Within hybrid DFT (HSE06), a Si atom (bonded to 3 Si at 2.34 to 2.35 Å and 1 Ge at 2.41 Å; 2.4 Å from the defect's centre; 7.5 Å into the Si0.75Ge0.25 from the interface) at interstitial H (charge -1; 8.7 Å into the Si0.75Ge0.25 from the interface) in a stack of SiO₂ on Si₀.₇₅Ge₀.₂₅(001) biaxially strained to the Si lattice constant (remark: one small model of the interface; the alloy is an ordered stand-in) is found to have an IAO partial charge on Si in the ground state of 0.04 e.
Within PBEsol on r2SCAN geometries, antimony impurity atoms dissolved in hexagonal tantalum(III) nitride [P6̄m2] (rich limits from the elemental reference phases or the onset of spontaneous vacancy formation, neglecting secondary compound phases) (remark: the same calculation in r2SCAN missed its lab check; this route is in doubt) is found to have a Ta-rich equilibrium activation enthalpy of diffusion via V_N, with its most stable site as the zero of energy of 9.18 eV and a N-rich equilibrium activation enthalpy of diffusion via V_N, with its most stable site as the zero of energy of 17.19 eV.
Within r2SCAN+rVV10//rev-vdW-DF2, Al(CH3)2 adsorbed on Al-terminated RuAl(100) precovered with 2.5 (EtCp) per nm² (1.61 nm² cell) (remark: the same calculation in rev-vdW-DF2 missed its lab check on clean surfaces; the layer rearranges into a higher form than its reference, and a lower one may exist; an adsorbed state may be short-lived; the search may have missed a lower arrangement of the layer; the clean surface's cell may differ in width) is found to have a weakening of adsorption relative to the clean surface (positive if weaker) of 0.52 eV.
The etch step (*Ge)(*GeH)2GeI + HI(g) → (*GeH)2GeI2 + *GeH (HI breaking the Ge-Ge back bond) on Ge(110):H (1 H per top Ge) (1.36 nm² surface cell) was studied in HSE06-D3(BJ)//r2SCAN+rVV10 (remark: r2SCAN+rVV10 missed its lab check on barriers; other bonds change too), where its barrier height ΔE‡ above the adsorbed pre-reaction complex equals 1.92 eV, its transition-state energy relative to the separated reactants equals 1.65 eV, its backward activation energy Ea,b equals 1.93 eV and its overall energy barrier (largest rise from any state to a later one) equals 1.92 eV.
gaseous N2H4 (name: hydrazine) was studied in binary-encounter-Bethe (BEB) theory on G0W0 levels//ωB97X-D3(BJ) (remark: not checked against measurements), where its electron-impact ionisation rate coefficient for Maxwellian electrons at kT = 2 eV equals 1.5e-16 m³/s, its electron-impact ionisation rate coefficient for Maxwellian electrons at kT = 3 eV equals 1.2e-15 m³/s, its electron-impact ionisation rate coefficient for Maxwellian electrons at kT = 5 eV equals 7.4e-15 m³/s and its electron-impact ionisation rate coefficient for Maxwellian electrons at kT = 10 eV equals 3.8e-14 m³/s.
Within DFT (PBEsol), the band of the bend of OH bonded to two Zn (the higher in wavenumber of 2 such; one mode per cell) at the reacting site before the step O-H* + O-WF5* → (O)2WF4* + HF (earlier: WF6 binds at O-H and loses F as HF) on amorphous InGaZnO4 with 6.9 OH per nm² (1.2 nm² cell) (remark: such values missed their lab check in r2SCAN+rVV10; one small patch, and a learned potential made the glass) is found to have a harmonic frequency of 883 1/cm.
Within DFT (r2SCAN), As in an interstitial position in wurtzite beryllium monoxide [P6₃mc] (net charge +3 e) is found to have a nearest-neighbor As–Be distance of 2.11 Å and a radial force constant of the shortest As–Be pair of 9.0 eV/Å².
Within r2SCAN ΔSCF on r2SCAN+rVV10 geometries, a C atom (in C2H5; bonded to 2 H and C, and to 3 Co of the surface) of the adsorbed product of the step ZnEt2 → ZnEt* + Et* on bare Co(0001) (coverage 1.19 per nm²) (remark: its lab check passed, but had no case like this; the product may have lower forms) is found to have a binding energy of the C 1s photoemission line (zero at the Fermi level, calibrated using one measured line) of 284.04 eV.
Within r2SCAN ΔSCF on HSE06 geometries, an In atom (bonded to 4 O at 2.03 to 2.12 Å; 3.4 Å from the defect's centre; 5.6 Å into the amorphous InGaZnO4 from the other interface) at an O vacancy (charge +2; 6.3 Å into the amorphous InGaZnO4 from the interface) in a stack of a-HfO₂/a-InGaZnO₄ stack (remark: atoms' shifts narrowly missed their lab check; one small model of the interface; includes a wider rearrangement of the stack; atoms move off their sites) is found to have an In 3d core-level shift relative to the same atom in the defect-free structure of 0.83 eV.
a Ga vacancy near the interface of Al2O3 on GaN(0001) (0.8 Å into the GaN from interface 1, the Ga face, (0001), of GaN against Al2O3) was studied in TASK (remark: one site in one model; includes a wider rearrangement of the stack; the same calculation in HSE06 missed its lab check), where its -2/-3 CTL relative to the GaN VBM equals 1.59 eV.
Within DFT (r2SCAN), the substitutional-interstitial Si-H pair (Si on the Mo site) in cubic molybdenum [Im3̄m] (supercell of 108 sites, pair distance 3.62 Å, 1 shared host neighbour, H with 4 neighbouring Mo) is found to have an excess relaxation volume of the pair over the two separated defects combined of 0.0 Å3, a maximum displacement d_max of the host atoms of 0.08 Å, a partial charge on silicon from Bader analysis of -0.54 e, a shortest Si-Mo interatomic distance of 2.73 Å, an off-centre shift of silicon relative to its lattice site of 0.01 Å and a partial charge on hydrogen from Bader analysis of -0.52 e.
Within HSE06 ΔSCF on r2SCAN+rVV10 geometries, a C atom (in C6H18N3Zr; bonded to 3 H and C; one of 2 alike) of the adsorbed product of the step N-Zr(NEtMe)3* + NH3 → N-Zr(NH2)(NEtMe)2* + HNEtMe (earlier: Zr(NEtMe)4 binds at N-H and loses NEtMe as HNEtMe) on Si₃N₄(0001) (β phase, NH₂: 6.0 nm⁻², NH: 6.0 nm⁻²) (coverage = 0.67/nm2) (remark: its lab check passed, but had no case like this; the product may have lower forms) is found to have a BE(C 1s) relative to E_vac of the surface prior to adsorption (single-line experimental calibration) of 288.65 eV.
The etch step HF(g) → F (on 1 Ru) + H (on 3 Ru) (HF breaking its H-F bond) on pristine Ru(101̄0) surface (0.92 nm² surface cell) was studied in r2SCAN+rVV10 (remark: not checked against measurements; its electronic state is in doubt; r2SCAN+rVV10's magnetism here may be an artefact), where its adsorption energy of the unreacted molecule (negative = exothermic) equals -0.53 eV and its product energy with respect to the separated reactants equals -1.20 eV.
Within PBEsol on HSE06 geometries, a Si vacancy paired with substitutional S on the C site in 4H-carborundum [P6₃mc] (4H polytype, charge -1, spin 1/2, on the hexagonal site of C and the quasi-cubic site of Si, about C1 symmetry, nucleus: C with 3 Si at 1.79 Å, 3.41 Å from the atom with the most spin) is found to have an isotropic ¹³C hyperfine coupling constant of 15.5 MHz, a ¹³C anisotropic hyperfine parameter b (A∥ = a + 2b) of 9.15 MHz and a ∫(ρ↑ − ρ↓) dV over the atom's Voronoi cell of 0.103 electrons.
Within ωB97M-V/SMD//B3LYP-D4, the second transition state in the aqueous cleavage of the W-O bond of WO₂(OH)-OWO₂OH (a cluster model of WO₃) by HF₂⁻ with NH₄⁺ (3 further explicit waters, etchant at 1 mol/L, its parts already together, a path on which the metal first binds the new group; at this point: W-F forms and H transfer) is found to have a W-F Wiberg bond order (forming bond) of 0.15.
Within r2SCAN+rVV10//rev-vdW-DF2, an adlayer of acac on Al/Cu-terminated η2-CuAl(001) (axes b < c < a) (1.48 nm² cell, acac: acetylacetonate) (remark: not checked against measurements; may be far too high, as forms that rebuild the surface were set aside) is found to have an average formation energy per adsorbate at a coverage of 4.7 nm⁻², relative to gas-phase CH₄, H₂O and H₂ of 4.70 eV.
K on Ge's site in rutile GeO2 [P42/mnm] was studied in hybrid DFT (HSE06), where its nearest-neighbor K-O distance (charge state -3) equals 2.18 Å and its displacement of K from the lattice site in charge state -3 equals 0.29 Å.
A freestanding (110) thin film (t = 1.12 nm) of cubic trimolybdenum silicide [Pm3̄n] (13 atomic layers, Si-terminated on both sides, T = 300 K, transport along [001]) was studied in PBEsol on rescaled r2SCAN geometries (remark: not checked against measurements), where its conductance per unit width in the ballistic limit (Fermi energy shifted by -0.2 eV) equals 7.07 G₀/nm, its conductance per unit width in the ballistic limit (Fermi energy shifted by -0.1 eV) equals 7.04 G₀/nm, its conductance per unit width in the ballistic limit (Fermi energy shifted by +0.1 eV) equals 9.62 G₀/nm and its conductance per unit width in the ballistic limit (Fermi energy shifted by +0.2 eV) equals 9.69 G₀/nm.
Within rev-vdW-DF2, the reaction RhCp(CO)2* → Rh(cyclo[CCHCHCHCH])(CO)2* + H* on Rh(211) precovered with 7.9 O per nm² (surface cell area 1.78 nm²) (remark: this method missed its lab check on clean surfaces' barriers; the layer rearranges into a higher form than its reference, and a lower one may exist; the clean surface was searched harder than the layer) is found to have a TS energy shift, covered minus clean surface, gas-referenced of 2.95 eV.
gaseous MnCp(CO)(PH3)⁻ (doublet, anion of: carbonyl(cyclopentadienyl)(phosphine)manganese) was studied in ωB97X-D3(BJ), where its integrated spin density on the CO ligand (Hirshfeld partitioning) equals -0.19 and its Hirshfeld spin population on the PH₃ ligand equals -0.07.
Vacancy-assisted Sc migration in hexagonal osmium [P6₃/mmc] (on the Os sublattice, in a pair with one Os vacancy) was studied in PBEsol on r2SCAN geometries (remark: the same calculation in r2SCAN missed its lab check on differences between solutes), where its Q with thermal equilibrium vacancies equals 6.27 eV and its Q at fixed vacancy concentration equals 2.79 eV.
Substitutional Cr on the Ga site in hexagonal gallium mononitride (charge -1, spin 2, about C3v symmetry, nucleus: Ga with 4 N at 1.91 to 1.96 Å, 3.19 Å from the atom with the most spin, mean of 3 alike) was studied in r2SCAN on HSE06 geometries, where its ⁶⁹Ga quadrupole coupling constant equals -8.27 MHz and its ∫(ρ↑ − ρ↓) dV over the atom's Voronoi cell equals 0.005 electrons.
Within CCSD(T)//ωB97X-D3(BJ), the gas-phase ion-pair formation e⁻ + GaMePh → GaMe⁺ + Ph⁻ + e⁻ (remark: not checked against measurements) is found to have a 0 K thermochemical limit for the reaction of 8.65 eV.
Sb-doped 2H-WS₂ (P63/mmc) with 1% of S sites substituted (3.7×10²⁰ cm⁻³) (bulk layered structure, periodically repeated neutral impurities, r2SCAN+rVV10 lattice of the pure host, spin-orbit coupling not included) was studied in r2SCAN on r2SCAN+rVV10 geometries (remark: the same calculation in HSE06 missed its lab check), where its hole effective mass from the plasma frequency equals 0.767 m₀ and its ħω_p equals 0.813 eV.